Computed values

Task: estimate the r²SCAN+rVV10 result for the potassium tin bromide K4SnBr6 (R-3c, no. 167).
Answer: Sn-site Vzz -0.66 ×10²¹ V/m², EFG asymmetry parameter η at the Sn site 0.00, Br-site Vzz 10.2 ×10²¹ V/m², EFG asymmetry parameter η at the Br site 0.27, Br quadrupolar coupling magnitude 75.9 MHz and maximum bromine nuclear quadrupole resonance (NQR) frequency 38.4 MHz

Task: estimate the DFT (r2SCAN) result for the lithium tin sulfide Li4Sn3S8 (R-3m, no. 166).
Answer: Sn-site Vzz 6.17 ×10²¹ V/m² and EFG asymmetry parameter η at the Sn site 0.02